First-principles data

AMSET without the carriers' screening of phonons (r²SCAN's bands fitted to HSE06's, with spin-orbit coupling) gives Cu3Au3Nb2Se8 (P222) a hole mobility at 600 K (AMSET) of 81 cm² V⁻¹ s⁻¹, an AMSET power factor S²σ at optimal hole doping at 600 K of 19.7 μW/(cm K²), a Seebeck coefficient calculated with AMSET at 600 K and a hole concentration of 10¹⁹ cm⁻³ of 384 uV/K, a maximum p-type thermoelectric figure of merit at 600 K (assumed κL) of 0.81, a hole drift mobility along the second-best axis at T = 600 K from AMSET of 113 cm² V⁻¹ s⁻¹ and an inverse hole lifetime due to polar phonons in the impurity-free crystal at 600 K of 31.4 per ps.
AMSET without the carriers' screening of phonons (r²SCAN's bands fitted to HSE06's, with spin-orbit coupling) predicts that pyrite-type MgTe2 (temperature: 600, bands: hse06, carriers: holes, doping: 19) has a hole mobility at 600 K (AMSET) of 24 cm² V⁻¹ s⁻¹, a hole drift mobility along the second-best axis at T = 600 K from AMSET of 24 cm² V⁻¹ s⁻¹, a POP share of the total hole scattering rate at 600 K (pure crystal) of 95 %, an inverse hole lifetime due to polar phonons in the impurity-free crystal at 600 K of 105.3 per ps, a hole drift mobility μ computed using AMSET at a carrier density of 10¹⁹ cm⁻³ and 600 K of 20 cm² V⁻¹ s⁻¹ and an AMSET electrical conductivity at 600 K for a hole concentration of 10¹⁹ cm⁻³ of 31 S/cm.
AMSET without the carriers' screening of phonons (r²SCAN's bands fitted to HSE06's, with spin-orbit coupling) predicts that HgIn2Te4 (P-42c) (temperature: 600, bands: hse06, carriers: holes, doping: 19) has a hole mobility at 600 K (AMSET) of 17 cm² V⁻¹ s⁻¹, a hole drift mobility along the second-best axis at T = 600 K from AMSET of 17 cm² V⁻¹ s⁻¹, a POP share of the total hole scattering rate at 600 K (pure crystal) of 92 %, an inverse hole lifetime due to polar phonons in the impurity-free crystal at 600 K of 131.1 per ps, a hole drift mobility μ computed using AMSET at a carrier density of 10¹⁹ cm⁻³ and 600 K of 15 cm² V⁻¹ s⁻¹ and an AMSET electrical conductivity at 600 K for a hole concentration of 10¹⁹ cm⁻³ of 24 S/cm.
AMSET without the carriers' screening of phonons (r²SCAN's bands fitted to HSE06's, with spin-orbit coupling) gives BaTaNbSe4 (Pbcm) (temperature: 600, bands: hse06, carriers: holes, doping: 19) a hole mobility at 600 K (AMSET) of 39 cm² V⁻¹ s⁻¹, a hole drift mobility along the second-best axis at T = 600 K from AMSET of 53 cm² V⁻¹ s⁻¹, a POP share of the total hole scattering rate at 600 K (pure crystal) of 95 %, an inverse hole lifetime due to polar phonons in the impurity-free crystal at 600 K of 81.9 per ps, a hole drift mobility μ computed using AMSET at a carrier density of 10¹⁹ cm⁻³ and 600 K of 33 cm² V⁻¹ s⁻¹ and an AMSET electrical conductivity at 600 K for a hole concentration of 10¹⁹ cm⁻³ of 52 S/cm.